Simulation summary

Task: estimate the a calculation of effective masses (r2SCAN on HSE06's structure, without spin-orbit coupling) result for Rb2ScInO4 (P2/m).
Answer: hole effective mass in the lightest direction 1.96 mₑ, highest hole effective mass in any crystal direction 3.75 mₑ, VB1–VB2 splitting at the VBM 0.32 eV, minimum energy separation to the next conduction band for states near the CBM 0.74 eV and closest approach in energy of the top valence band to the next lower band around the VBM 0.00 eV

Task: estimate the r2SCAN+rVV10 result for NaScH4 (P4/mmm).
Answer: mean atomic volume 10.4 A^3/atom

Q: What does DFT (PBEsol) give for La5AcIn2 (No. 139)?
A: The ωln is 7.0 meV, the London penetration depth λL in the clean limit is 78 nm, the clean-limit coherence length is 16 nm, the relative spread of the superconducting gap Δk across the Fermi surface is 23 %, the λ⟨ω²⟩ is 93 meV² and the pair-breaking current density in the absence of defects is 101 MA/cm².

Task: estimate the DFT (PBEsol) result for ThTe (P63/mmc).
Answer: resistivity of a square wire of width 8 nm at 300 K 31.8 micro-ohm cm

Task: estimate the r2SCAN, of the electrons alone, at long wavelengths result for NaPdPS4 (No. 140).
Answer: optical refractive index 2.278 and birefringence Δn 0.842

Q: What does DFT (r2SCAN) give for Zr2CAs (No. 194)?
A: The resistivity ρ at 300 K is 40.4 micro-ohm cm.

Experimentally, ScPO4 (tetragonal, I41/amd) has a density of 3.7 g/cm³.
Q: What does DFT (r2SCAN) give for ScPO4 (No. 63)?
A: The density ρ is 3.29 g/cc, the energy relative to competing phases is 61 meV atom⁻¹ and the cohesive energy of the solid is 6.23 eV atom⁻¹.

Task: estimate the DFT (r2SCAN) result for CsNaLi3Cl5 (No. 6).
Answer: density ρ 2.40 g/cc, energy relative to competing phases 33 meV atom⁻¹ and cohesive energy of the solid 3.39 eV atom⁻¹

Q: What does hybrid DFT (HSE06) give for KNaSO4 (P3m1)?
A: The theoretical band gap is 7.22 eV.

Task: estimate the DFT (r2SCAN) result for Tl2MoO2F4 (No. 8).
Answer: magnetic moment 0.00 Bohr magnetons per atom

In the lab, Tl2S (R-3) shows a band gap of 1.2 eV.
Task: estimate the HSE06+D3 result for Tl2S (P-3m1).
Answer: theoretical band gap 0.00 eV

Task: estimate the r2SCAN+D4 result for cubic antiperovskite Li3OBr.
Answer: density ρ 3.17 g/cc and energy relative to competing phases 36 meV atom⁻¹